First-principles data

We ran r²SCAN on an interstitial W atom in a-SiC:H with 42% H (charge +3, mean over cells' lowest sites) (remark: this method missed its lab check; the glass is a bond-switching model; charge or spin leaves the guest in some cells) and found that its d$_{NN}$ of W is 1.78 Å.